Relaxed structures from a DFT study of the ligand transfer F* + SiCl(CH3)3 → Cl* + SiF(CH3)3, which hands Cl to a top Al atom (originally bonded to 4 F and 2 O) on amorphous AlOF

They can include metastable forms and reference structures, such as a clean host or a free molecule. Learned potentials proposed many of the starting structures, and made any amorphous part.

A slab (Al36C3ClF36H9O36Si), relaxed in r2SCAN+rVV10 with the first 50 atoms held:
122
Lattice="11.8 0 0 0 11.8 0 0 0 27.5" pbc="T T F"
F 10.697 7.894 6
F 9.956 0.698 6.312
F 0.081 10.541 6.388
F 7.578 2.884 6.626
F 10.168 3.12 6.922
Al 11.182 9.065 7.038
F 0.736 4.896 7.112
F 4.406 11.67 7.09
F 0.494 1.266 7.216
F 5.581 4.692 7.21
Al 8.903 1.732 7.39
Al 10.992 11.716 7.613
F 3.149 5.864 7.743
O 7.801 0.434 7.751
O 10.007 10.14 7.834
Al 11.315 3.894 7.93
F 7.989 8.231 7.868
F 2.638 10.022 7.952
Al 6.657 3.512 8.078
O 0.449 8.503 8.326
O 5.63 2.116 8.474
Al 1.987 4.706 8.517
Al 3.735 11.307 8.586
O 10.121 1.186 8.706
Al 4.669 5.369 8.722
Al 6.506 0.613 8.793
F 8.25 3.054 8.789
O 0.904 3.211 8.783
F 10.396 4.955 8.819
Al 1.187 1.349 8.881
O 0.516 11.398 8.9
O 2.969 1.115 9.017
O 3.532 3.892 8.958
O 5.281 7.063 9.12
Al 8.951 9.459 9.069
Al 6.886 7.761 9.151
Al 1.305 9.852 9.228
F 1.041 6.029 9.378
O 5.343 11.234 9.398
Al 4.187 2.355 9.492
O 6.14 4.533 9.494
Al 11.675 7.544 9.806
O 9.956 8.141 9.762
O 7.263 9.385 9.835
O 7.86 6.577 10.014
F 2.766 10.49 10.148
Al 9.255 0.782 10.188
F 3.42 5.972 10.242
F 9.342 10.8 10.253
O 7.462 0.971 10.381
F 0.795 1.433 10.61
O 0.75 8.887 10.707
Al 5.931 10.287 10.815
Al 6.988 5.264 10.91
Al 4.454 7.207 10.925
O 4.908 8.897 11.028
O 4.967 2.031 11.072
O 11.001 6.379 11.146
Al 9.279 7.047 11.053
Al 6.719 2.133 11.521
F 2.414 3.412 11.494
O 10.04 1.22 11.623
F 11.784 3.489 11.737
O 7.507 3.692 11.707
O 5.58 6.046 11.733
O 4.721 11.149 12.001
F 2.655 1.076 12.167
Al 1.133 2.146 12.155
Al 11.634 5.175 12.231
O 3.211 7.794 12.228
O 8.28 5.946 12.289
Al 3.758 9.596 12.297
O 9.205 8.214 12.419
Al 0.655 9.357 12.388
F 6.979 9.95 12.387
Al 4.538 1.043 12.601
Al 10.598 0.247 12.893
O 1.426 5.41 12.907
O 2.118 10.249 12.85
O 10.987 10.246 12.877
O 6.379 1.28 13.064
Al 2.841 4.149 13.08
O 0.451 0.84 13.209
Al 8.354 4.411 13.245
F 10.291 4.71 13.225
F 0.693 7.867 13.25
F 4.101 2.886 13.316
Al 9.299 9.742 13.33
Al 5.458 5.993 13.523
Al 2.384 6.842 13.47
O 3.767 5.528 13.634
Al 8.204 7.271 13.644
F 1.647 2.988 13.728
O 8.999 11.525 13.65
O 6.4 7.473 13.795
Al 1.92 11.725 13.843
F 6.591 4.702 13.912
F 4.703 9.366 13.875
F 8.62 2.926 14.015
Al 6.477 9.263 14.016
F 3.619 0.461 14.149
Al 7.506 0.568 14.241
O 8.214 8.946 14.495
F 8.669 5.95 14.682
F 6.513 10.911 14.692
F 2.47 7.433 15.02
H 5.263 2.833 15.426
F 1.417 11.315 15.361
F 7.621 1.199 15.759
H 7.994 3.803 16.299
Cl 5.315 6.095 16.313
H 3.828 3.09 16.439
C 4.907 2.925 16.452
H 5.103 1.973 16.952
C 7.641 4.085 17.291
Si 5.804 4.283 17.334
H 8.154 4.994 17.609
H 7.923 3.272 17.966
C 5.156 4.572 19.049
H 4.082 4.765 19.039
H 5.65 5.422 19.522
H 5.337 3.689 19.668

A slab (Al36C3ClF36H9O36Si), relaxed in r2SCAN+rVV10 with the first 50 atoms held:
122
Lattice="11.8 0 0 0 11.8 0 0 0 27.5" pbc="T T F"
F 10.697 7.894 6
F 9.956 0.698 6.312
F 0.081 10.541 6.388
F 7.578 2.884 6.626
F 10.168 3.12 6.922
Al 11.182 9.065 7.038
F 0.736 4.896 7.112
F 4.406 11.67 7.09
F 0.494 1.266 7.216
F 5.581 4.692 7.21
Al 8.903 1.732 7.39
Al 10.992 11.716 7.613
F 3.149 5.864 7.743
O 7.801 0.434 7.751
O 10.007 10.14 7.834
Al 11.315 3.894 7.93
F 7.989 8.231 7.868
F 2.638 10.022 7.952
Al 6.657 3.512 8.078
O 0.449 8.503 8.326
O 5.63 2.116 8.474
Al 1.987 4.706 8.517
Al 3.735 11.307 8.586
O 10.121 1.186 8.706
Al 4.669 5.369 8.722
Al 6.506 0.613 8.793
F 8.25 3.054 8.789
O 0.904 3.211 8.783
F 10.396 4.955 8.819
Al 1.187 1.349 8.881
O 0.516 11.398 8.9
O 2.969 1.115 9.017
O 3.532 3.892 8.958
O 5.281 7.063 9.12
Al 8.951 9.459 9.069
Al 6.886 7.761 9.151
Al 1.305 9.852 9.228
F 1.041 6.029 9.378
O 5.343 11.234 9.398
Al 4.187 2.355 9.492
O 6.14 4.533 9.494
Al 11.675 7.544 9.806
O 9.956 8.141 9.762
O 7.263 9.385 9.835
O 7.86 6.577 10.014
F 2.766 10.49 10.148
Al 9.255 0.782 10.188
F 3.42 5.972 10.242
F 9.342 10.8 10.253
O 7.462 0.971 10.381
F 0.801 1.429 10.61
O 0.752 8.886 10.708
Al 5.93 10.286 10.814
Al 6.991 5.262 10.91
Al 4.453 7.207 10.924
O 4.903 8.898 11.027
O 4.964 2.032 11.076
O 11.002 6.378 11.147
Al 9.28 7.045 11.052
Al 6.718 2.134 11.52
F 2.421 3.404 11.504
O 10.043 1.219 11.621
F 11.783 3.488 11.727
O 7.502 3.694 11.711
O 5.582 6.048 11.725
O 4.723 11.147 12.002
F 2.653 1.069 12.183
Al 1.129 2.145 12.155
Al 11.631 5.17 12.231
O 3.218 7.793 12.246
O 8.284 5.942 12.288
Al 3.761 9.596 12.302
O 9.209 8.213 12.419
Al 0.657 9.359 12.388
F 6.983 9.95 12.383
Al 4.547 1.04 12.607
Al 10.598 0.246 12.892
O 1.425 5.401 12.908
O 2.121 10.249 12.854
O 10.989 10.244 12.876
O 6.382 1.277 13.059
Al 2.84 4.141 13.094
O 0.449 0.838 13.207
F 10.293 4.705 13.23
F 4.103 2.878 13.338
Al 8.344 4.41 13.259
F 0.702 7.869 13.251
Al 9.301 9.741 13.331
Al 5.458 6.001 13.51
Al 2.378 6.831 13.474
O 3.772 5.526 13.627
Al 8.208 7.268 13.64
F 1.636 2.981 13.726
O 9.003 11.525 13.653
O 6.407 7.479 13.777
Al 1.928 11.735 13.835
F 6.579 4.708 13.916
F 4.707 9.366 13.881
F 8.613 2.912 14.005
Al 6.484 9.267 14.012
F 3.634 0.457 14.155
Al 7.512 0.579 14.241
O 8.219 8.942 14.495
F 8.66 5.938 14.678
F 6.522 10.913 14.686
F 2.409 7.337 15.058
F 1.435 11.336 15.361
H 3.627 3.336 15.635
F 7.607 1.204 15.762
H 2.534 4.678 16.107
Cl 5.382 6.276 16.275
C 3.223 3.911 16.47
H 6.417 3.127 16.782
H 2.659 3.216 17.098
Si 4.604 4.679 17.444
C 6.016 3.517 17.72
H 5.686 2.659 18.313
H 6.829 4.006 18.258
H 3.225 6.24 18.758
C 3.994 5.501 18.99
H 4.805 6.005 19.517
H 3.561 4.759 19.665

A slab (Al36C3ClF36H9O36Si), relaxed in r2SCAN+rVV10 with the first 50 atoms held:
122
Lattice="11.8 0 0 0 11.8 0 0 0 27.5" pbc="T T F"
F 10.697 7.894 6
F 9.956 0.698 6.312
F 0.081 10.541 6.388
F 7.578 2.884 6.626
F 10.168 3.12 6.922
Al 11.182 9.065 7.038
F 0.736 4.896 7.112
F 4.406 11.67 7.09
F 0.494 1.266 7.216
F 5.581 4.692 7.21
Al 8.903 1.732 7.39
Al 10.992 11.716 7.613
F 3.149 5.864 7.743
O 7.801 0.434 7.751
O 10.007 10.14 7.834
Al 11.315 3.894 7.93
F 7.989 8.231 7.868
F 2.638 10.022 7.952
Al 6.657 3.512 8.078
O 0.449 8.503 8.326
O 5.63 2.116 8.474
Al 1.987 4.706 8.517
Al 3.735 11.307 8.586
O 10.121 1.186 8.706
Al 4.669 5.369 8.722
Al 6.506 0.613 8.793
F 8.25 3.054 8.789
O 0.904 3.211 8.783
F 10.396 4.955 8.819
Al 1.187 1.349 8.881
O 0.516 11.398 8.9
O 2.969 1.115 9.017
O 3.532 3.892 8.958
O 5.281 7.063 9.12
Al 8.951 9.459 9.069
Al 6.886 7.761 9.151
Al 1.305 9.852 9.228
F 1.041 6.029 9.378
O 5.343 11.234 9.398
Al 4.187 2.355 9.492
O 6.14 4.533 9.494
Al 11.675 7.544 9.806
O 9.956 8.141 9.762
O 7.263 9.385 9.835
O 7.86 6.577 10.014
F 2.766 10.49 10.148
Al 9.255 0.782 10.188
F 3.42 5.972 10.242
F 9.342 10.8 10.253
O 7.462 0.971 10.381
F 0.805 1.438 10.615
O 0.754 8.885 10.703
Al 5.932 10.291 10.816
Al 6.996 5.261 10.9
Al 4.439 7.228 10.89
O 4.892 8.911 11
O 4.965 2.035 11.079
Al 9.279 7.054 11.067
O 11.001 6.384 11.158
Al 6.718 2.129 11.527
F 2.441 3.404 11.517
O 10.035 1.215 11.627
F 0.003 3.498 11.747
O 7.486 3.7 11.722
O 5.574 6.063 11.687
O 4.721 11.153 12
F 2.659 1.073 12.183
Al 1.143 2.151 12.164
O 3.23 7.785 12.22
Al 11.645 5.184 12.252
O 8.24 5.957 12.304
Al 3.755 9.6 12.285
Al 0.658 9.356 12.381
F 6.95 9.907 12.386
O 9.211 8.203 12.456
Al 4.544 1.043 12.614
O 2.12 10.246 12.838
Al 10.599 0.239 12.894
O 1.469 5.419 12.868
O 10.996 10.241 12.875
O 6.385 1.27 13.063
Al 2.851 4.151 13.11
O 0.453 0.839 13.212
F 10.255 4.698 13.18
F 0.723 7.851 13.223
Al 8.338 4.412 13.264
F 4.111 2.888 13.354
Al 5.45 5.998 13.432
Al 9.329 9.72 13.392
Al 2.393 6.855 13.475
F 1.646 2.996 13.74
O 3.785 5.535 13.702
Al 8.178 7.264 13.664
O 9.009 11.506 13.668
Al 1.922 11.72 13.835
F 6.552 4.741 13.948
O 6.36 7.444 13.874
F 4.687 9.367 13.867
F 8.587 2.916 14.013
Al 6.454 9.263 14.023
F 3.619 0.449 14.158
Al 7.514 0.57 14.251
O 8.177 8.935 14.508
F 8.664 5.943 14.694
F 6.502 10.912 14.683
F 2.549 7.56 14.981
H 10.686 8.088 14.994
F 1.416 11.26 15.343
H 0.303 8.994 15.584
F 7.645 1.17 15.775
Cl 0.223 5.401 15.847
C 11.182 8.492 15.882
H 10.519 9.214 16.366
Si 11.541 7.066 17.037
H 9.199 6.353 17.299
H 2.076 7.626 17.483
C 10.019 6.581 17.982
C 1.207 7.419 18.11
H 10.199 5.698 18.597
H 9.704 7.397 18.638
H 1.017 8.296 18.735
H 1.436 6.576 18.763

A slab (Al36C3ClF36H9O36Si), relaxed in r2SCAN+rVV10 with the first 50 atoms held:
122
Lattice="11.8 0 0 0 11.8 0 0 0 27.5" pbc="T T F"
F 10.697 7.894 6
F 9.956 0.698 6.312
F 0.081 10.541 6.388
F 7.578 2.884 6.626
F 10.168 3.12 6.922
Al 11.182 9.065 7.038
F 0.736 4.896 7.112
F 4.406 11.67 7.09
F 0.494 1.266 7.216
F 5.581 4.692 7.21
Al 8.903 1.732 7.39
Al 10.992 11.716 7.613
F 3.149 5.864 7.743
O 7.801 0.434 7.751
O 10.007 10.14 7.834
Al 11.315 3.894 7.93
F 7.989 8.231 7.868
F 2.638 10.022 7.952
Al 6.657 3.512 8.078
O 0.449 8.503 8.326
O 5.63 2.116 8.474
Al 1.987 4.706 8.517
Al 3.735 11.307 8.586
O 10.121 1.186 8.706
Al 4.669 5.369 8.722
Al 6.506 0.613 8.793
F 8.25 3.054 8.789
O 0.904 3.211 8.783
F 10.396 4.955 8.819
Al 1.187 1.349 8.881
O 0.516 11.398 8.9
O 2.969 1.115 9.017
O 3.532 3.892 8.958
O 5.281 7.063 9.12
Al 8.951 9.459 9.069
Al 6.886 7.761 9.151
Al 1.305 9.852 9.228
F 1.041 6.029 9.378
O 5.343 11.234 9.398
Al 4.187 2.355 9.492
O 6.14 4.533 9.494
Al 11.675 7.544 9.806
O 9.956 8.141 9.762
O 7.263 9.385 9.835
O 7.86 6.577 10.014
F 2.766 10.49 10.148
Al 9.255 0.782 10.188
F 3.42 5.972 10.242
F 9.342 10.8 10.253
O 7.462 0.971 10.381
F 0.803 1.427 10.613
O 0.732 8.895 10.705
Al 6 10.328 10.85
Al 6.985 5.269 10.9
Al 4.452 7.243 10.9
O 4.944 2.046 11.076
Al 9.257 7.073 11.063
O 4.997 8.907 11.105
O 10.971 6.391 11.175
Al 6.698 2.13 11.505
F 2.416 3.431 11.52
O 10.035 1.248 11.617
F 0.004 3.502 11.691
O 7.487 3.695 11.689
O 5.577 6.068 11.699
O 4.73 11.16 12.02
F 2.641 1.087 12.187
Al 1.117 2.148 12.157
Al 11.6 5.163 12.235
O 3.202 7.809 12.189
F 7.327 10.354 12.167
Al 3.757 9.617 12.293
O 8.222 5.95 12.382
O 9.044 8.262 12.36
Al 0.547 9.414 12.371
Al 4.531 1.056 12.615
O 2.068 10.258 12.827
O 10.828 10.275 12.767
Al 10.555 0.273 12.91
O 1.389 5.435 12.931
O 6.334 1.343 13.064
Al 2.809 4.167 13.109
F 10.214 4.568 13.13
Al 8.961 9.904 13.095
O 0.429 0.842 13.219
Al 8.301 4.335 13.228
F 0.681 7.92 13.243
F 4.063 2.907 13.367
Al 5.432 5.979 13.444
Al 2.346 6.894 13.443
Al 8.114 7.365 13.644
F 1.598 3.008 13.734
O 3.748 5.552 13.664
O 8.975 11.659 13.717
Al 1.904 11.728 13.824
F 6.523 4.692 13.936
F 4.619 9.376 13.911
F 8.49 2.811 13.99
O 6.292 7.417 13.973
F 3.603 0.46 14.157
Al 7.472 0.678 14.252
O 8.062 9.054 14.413
Al 6.288 9.177 14.513
F 6.424 10.979 14.609
F 2.492 7.487 14.997
Cl 8.889 6.012 15.214
F 1.447 11.307 15.363
F 7.437 1.185 15.831
F 5.835 8.995 16.246
H 4.754 0.101 16.539
H 3.421 10.74 16.696
C 4.295 11.162 17.197
H 7.516 11.265 17.445
Si 5.51 9.882 17.697
H 3.936 11.688 18.086
H 7.909 9.717 18.235
C 7.171 10.519 18.166
H 3.938 8.109 18.314
C 4.839 8.534 18.76
H 5.57 7.733 18.896
H 7.119 11.009 19.142
H 4.575 8.919 19.746
